Simulation summary

* Ti₃Hf₃C₄Si₂ (P3m1, No. 156): SevenNet-l3i5 (machine-learned potential) bulk modulus B 176 GPa
* GdNiAl₄ (Cmcm, No. 63): PBE+U maximum site-projected spin moment 6.920 μ_B
* WMo3Se8 (P-6m2): optB88-vdW (remark: doubtful: it includes the strain energy of another functional's geometry) enthalpy of formation -0.62 eV/atom
* In₂PAs (R3m, No. 160): GGA-PBE C44 24.42 GPa, Hill-averaged Poisson ratio 0.284, empirically predicted hardness H_V 4.069 GPa, v_L (polycrystal) 4.239 km s⁻¹, transverse acoustic velocity v_T in polycrystalline form 2.327 km s⁻¹, Debye temperature (elastic) 254.4 K
* MgSnP2 (P3m1): SevenNet-l3i5 (machine-learned potential) enthalpy of formation -0.28 eV/atom
* Cd₂BeSeTe₂ (P3m1, No. 156): WC calculated smallest valence-to-conduction band gap at the same k-point 0.403 eV
* InGaPAs (I212121), -1.5% uniaxial strain along [010]: DFT-LDA (remark: doubtful: the gap is so narrow that the bands may be inverted) m_e* 0.03 mₑ
* hexagonal La2O3 (P-3m1), -1.5% biaxial strain in the (11-20) plane: GGA-PBE E_strained − E_unstrained 3.538 meV/atom, mean in-plane normal stress in the tension-positive convention -2.259 GPa
* Hg₂SeS (P4̄m2, No. 115): GGA-PBEsol bulk modulus B 55 GPa
* SiC (P6̄m2, No. 187): GGA-PBEsol enthalpy of formation 0.96 eV/atom; vs experiment: SiC (cubic, beta, F-43m): formation enthalpy = -65.3 kJ/mol (298.15 K)
* LaYSc2O6 (P4/mmm): GGA-PBE m_e* 0.62 mₑ
* Ga₂AlP₃ (P6₃mc, No. 186): optB88-vdW atomic volume 21.3 Å³ per atom